First-principles data

According to r2SCAN meta-GGA, RuAl (CsCl prototype), Σ3 (111)[1-10] symmetric tilt grain boundary, W on Al site (most open Al substitutional site, solute coverage 1/0.62 nm⁻²) (remark: not checked against measurements) has an energy of the segregated solute minus that of the solute on a substitutional site in bulk RuAl of 1.00 eV.